Simulation summary

[r2SCAN] tetragonal K2MnSe4Ti in I-42m: highest magnetic moment on any atom = 4.27 μB, magnetization = 0.00 T, energy advantage of parallel spin alignment over the best alternative arrangement = -6.1 meV per magnetic atom
[r2SCAN] rhombohedral Mn3Ni2O8 in R-3m: highest magnetic moment on any atom = 2.56 μB, magnetization = 0.77 T, energy advantage of parallel spin alignment over the best alternative arrangement = -76 meV per magnetic atom
[r2SCAN] tetragonal BiLi5Mn2P2 in I4/mmm: highest magnetic moment on any atom = 3.92 μB, magnetization = 0.00 T, absolute spin polarisation at the Fermi level = 0.0 %, energy advantage of parallel spin alignment over the best alternative arrangement = -421 meV per magnetic atom
[r2SCAN+U+rVV10] orthorhombic Br6Co2Cr in Pnnm: highest magnetic moment on any atom = 3.53 μB, magnetization = 0.00 T, energy advantage of parallel spin alignment over the best alternative arrangement = -27 meV per magnetic atom
[HSE06] trigonal Mn2O3Zn in P-3m1: highest magnetic moment on any atom = 4.24 μB, magnetization = 0.00 T, energy advantage of parallel spin alignment over the best alternative arrangement = -68 meV per magnetic atom
[r2SCAN+U] tetragonal Co4Cs3O8 in P-4: highest magnetic moment on any atom = 2.91 μB, magnetization = 0.04 T, energy advantage of parallel spin alignment over the best alternative arrangement = -379.4 meV per magnetic atom
[r2SCAN] orthorhombic Fe2N3Si in Cmc2_1: highest magnetic moment on any atom = 3.25 μB, magnetization = 0.00 T, absolute spin polarisation at the Fermi level = 0.0 %, energy advantage of parallel spin alignment over the best alternative arrangement = -270 meV per magnetic atom
[r2SCAN] monoclinic FeNa2O8S2 in C2: highest magnetic moment on any atom = 3.49 μB, magnetization = 0.00 T, energy advantage of parallel spin alignment over the best alternative arrangement = -3 meV per magnetic atom